At the HSE06 hybrid DFT level, substitutional C complexed with a Ge vacancy (CGe–VGe) in diamond-cubic Ge (Fd3̄m, cubic) (at the measured lattice, charge -3, spin 1/2, about Cs symmetry, nucleus: Ge with 4 Ge at 2.44 to 2.48 Å, 3.55 Å from the atom with the most spin) (remark: the isotropic part lacks core polarization) shows a ⁷³Ge isotropic HF parameter a of -13.4 MHz and a uniaxial part (A∥ − A_iso)/2 of the Ge-73 hyperfine tensor of -2.57 MHz.